First-principles data

rhodium tin sulfide RhSnS3 [P2_1/m] / r2SCAN+rVV10 / worst-axis ρ0λ: 65.5 ×10⁻¹⁶ Ω m²